Computed values

With DFT (r2SCAN), we obtain for tetragonal Ba$_{2}$AuGa$_{4}$Ge$_{3}$ (space group P$\bar{4}$m2) a position of the reflectivity dip of 530 nm and a minimum reflectance of the dip of 54 %.
Calculations on monoclinic BaPd$_{2}$BiSb (space group P2$_{1}$/m) with r2SCAN+rVV10 yield a position of the reflectivity dip of 480 nm and a minimum reflectance of the dip of 25 %.
With DFT (r2SCAN), we obtain for tetragonal Sc$_{4}$TaRh$_{5}$ (space group P4/mmm) a position of the reflectivity dip of 440 nm and a minimum reflectance of the dip of 32 %.
Calculations on tetragonal Sr$_{10}$As$_{4}$O$_{3}$ (space group I4/mmm) with r2SCAN+rVV10 yield a position of the reflectivity dip of 720 nm and a minimum reflectance of the dip of 4 %.
Calculations on tetragonal Sr$_{2}$Ag$_{2}$In (space group P4/mbm) with DFT (r2SCAN) yield a position of the reflectivity dip of 420 nm and a minimum reflectance of the dip of 44 %.
With DFT (r2SCAN), we obtain for hexagonal NdMgPt (space group P$\bar{6}$2m) a position of the reflectivity dip of 400 nm and a minimum reflectance of the dip of 35 %.
With r2SCAN+rVV10, we obtain for rhombohedral SrCaRhSi (space group R3m) a position of the reflectivity dip of 520 nm and a minimum reflectance of the dip of 41 %.
Calculations on Sr3Au2Sn7 (space group P2/m) with DFT (r2SCAN) yield a position of the reflectivity dip of 400 nm and a minimum reflectance of the dip of 53 %.
With DFT (r2SCAN), we obtain for tetragonal Sc$_{2}$Pd$_{9}$Pt (space group P4/mmm) a position of the reflectivity dip of 630 nm and a minimum reflectance of the dip of 47 %.
Calculations on orthorhombic BaSrCuGe$_{2}$Si (space group Fmmm) with DFT (r2SCAN) yield a position of the reflectivity dip of 420 nm and a minimum reflectance of the dip of 38 %.
With DFT (r2SCAN), we obtain for tetragonal Ba$_{4}$Pd$_{2}$Pt (space group I$\bar{4}$2d) a position of the reflectivity dip of 550 nm and a minimum reflectance of the dip of 31 %.
With DFT (r2SCAN), we obtain for hexagonal YCuSi (space group P$\bar{6}$m2) a position of the reflectivity dip of 430 nm and a minimum reflectance of the dip of 19 %.
Calculations on tetragonal Sr$_{2}$Ca$_{2}$Mg (space group I4/mmm) with DFT (r2SCAN) yield a position of the reflectivity dip of 460 nm and a minimum reflectance of the dip of 46 %.
Calculations on Heusler ErPd2Sn with DFT (r2SCAN) yield a position of the reflectivity dip of 430 nm and a minimum reflectance of the dip of 23 %.
Calculations on orthorhombic ordered LaMg$_{0.5}$Zn$_{2.5}$ (space group Cmcm) with DFT (r2SCAN) yield a position of the reflectivity dip of 650 nm and a minimum reflectance of the dip of 56 %.
With DFT (r2SCAN), we obtain for orthorhombic Ba$_{2}$MgPt$_{2}$ (space group Immm) a position of the reflectivity dip of 490 nm and a minimum reflectance of the dip of 36 %.